Simulation summary

Crystal & Space group & Case & Method & Remark & Result & expt. \\
\hline
W2SSeTe2 & P3m1 & - & r2SCAN+rVV10 & - & lattice parameter a 3.385 Å; unit cell dimension c 13.47 Å; density 9.118 g/cm3; mean nearest-neighbor separation 2.566 Å; minimum distance from W to its nearest neighbors 2.441 Å; longest W–X distance (X = first-shell neighbor) 2.718 Å & - \\
CuPt-ordered AlGaAs$_{2}$ & R3m, no. 160 & +3.6% [0001] uniaxial strain & PBEsol & - & lattice parameter a 3.996 Å; unit cell dimension c 20.40 Å; density 4.354 g/cm3; mean nearest-neighbor separation 2.470 Å; minimum distance from Ga to its nearest neighbors 2.473 Å; longest Ga–X distance (X = first-shell neighbor) 2.517 Å & - \\
Ti$_{2}$SiGeO$_{8}$ & Immm, no. 71 & - & r2SCAN & - & lattice parameter a 5.688 Å; unit-cell parameter b 6.306 Å; unit cell dimension c 6.344 Å; density 4.735 g/cm3; mean nearest-neighbor separation 1.842 Å; minimum distance from Ge to its nearest neighbors 1.875 Å & - \\
TiHfSi$_{4}$ & Amm2, no. 38 & - & PBE & - & lattice parameter a 3.616 Å; unit-cell parameter b 3.612 Å; unit cell dimension c 14.13 Å; density 6.093 g/cm3; mean nearest-neighbor separation 2.537 Å; minimum distance from Si to its nearest neighbors 2.408 Å & - \\
In$_{4}$PSb$_{3}$ & P3m1, no. 156 & (0001) biaxial strain, ε = +0.8% & PBEsol & - & lattice parameter a 4.523 Å; unit cell dimension c 14.71 Å; density 5.448 g/cm3; mean nearest-neighbor separation 2.725 Å; minimum distance from P to its nearest neighbors 2.564 Å; longest P–X distance (X = first-shell neighbor) 2.696 Å & - \\
beta-AlGaO$_{3}$ & C2/m, no. 12 & - & PBE & - & lattice parameter a 12.27 Å; unit-cell parameter b 3.023 Å; unit cell dimension c 5.761 Å; density 4.622 g/cm3; mean nearest-neighbor separation 1.820 Å; lattice parameter β (conventional cell) 103.4 degrees & - \\
Sc$_{2}$GeSiO$_{7}$ & Cm, no. 8 & - & PBEsol & doubtful & lattice parameter a 6.412 Å & - \\
cubic ZrSrO$_{3}$ & - & at 5 GPa, starting from the Pm-3m structure & PBEsol & - & lattice parameter a 4.088 Å; density 5.512 g/cm3; mean nearest-neighbor separation 2.214 Å; d$_{min}$(Zr–any atom) 2.044 Å & ZrSrO3 (cubic perovskite, Pm-3m) at ambient pressure: a = 4.154 Å (high-temperature phase, stable above 1360 K); ZrSrO3 (cubic, Pm-3m) at ambient pressure: density 5.48 g/cm³ (theoretical density) \\
Pb$_{2}$OsLiO$_{6}$ & Fm-3m, no. 225 & - & PBE & - & lattice parameter a 7.984 Å; density 9.236 g/cm3; mean nearest-neighbor separation 2.105 Å & - \\
AuPd & R-3m, no. 166 & (0001) biaxial strain, ε = +0.5% & PBEsol & - & lattice parameter a 2.832 Å; unit cell dimension c 13.66 Å; density 15.94 g/cm3; mean nearest-neighbor separation 2.802 Å; minimum distance from Au to its nearest neighbors 2.802 Å; longest Au–X distance (X = first-shell neighbor) 2.832 Å & - \\
SnO & Cmce & - & rVV10 & - & lattice parameter a 4.620 Å; unit-cell parameter b 5.315 Å; unit cell dimension c 12.23 Å; density 5.957 g/cm3; mean nearest-neighbor separation 2.183 Å & SnO (P4/nmm): density 6.53 g/cm³ (specific gravity) \\
Cu$_{5}$AgCl$_{6}$ & P3m1, no. 156 & -0.75% [11-20] uniaxial strain & LDA & - & lattice parameter a 3.679 Å; unit cell dimension c 19.07 Å; density 4.770 g/cm3; mean nearest-neighbor separation 2.251 Å; minimum distance from Cl to its nearest neighbors 2.217 Å; longest Cl–X distance (X = first-shell neighbor) 2.434 Å & - \\
Cs2CrOF4 & Cmcm & - & PBE+U & - & lattice parameter a 6.390 Å; unit-cell parameter b 15.35 Å; unit cell dimension c 7.081 Å & - \\
Mo$_{2}$CrTi$_{3}$N$_{6}$ & P-6, no. 174 & - & PBEsol & - & lattice parameter a 5.000 Å; unit cell dimension c 5.531 Å; density 6.538 g/cm3; mean nearest-neighbor separation 1.987 Å; minimum distance from Cr to its nearest neighbors 2.036 Å; longest Cr–X distance (X = first-shell neighbor) 2.036 Å & - \\
Ta$_{2}$TiSi$_{6}$ & C222, no. 21 & -3% [010] uniaxial strain & PBE & - & lattice parameter a 4.792 Å; unit-cell parameter b 8.043 Å; unit cell dimension c 6.625 Å; density 7.521 g/cm3; mean nearest-neighbor separation 2.568 Å; minimum distance from Si to its nearest neighbors 2.539 Å & - \\
NbHfSr$_{2}$O$_{6}$ & P4/mmm, no. 123 & +0.75% [001] uniaxial strain & PBE & - & lattice parameter a 5.792 Å; unit cell dimension c 4.130 Å; density 6.504 g/cm3; mean nearest-neighbor separation 2.211 Å; minimum distance from Sr to its nearest neighbors 2.896 Å; longest Sr–X distance (X = first-shell neighbor) 2.908 Å & - \\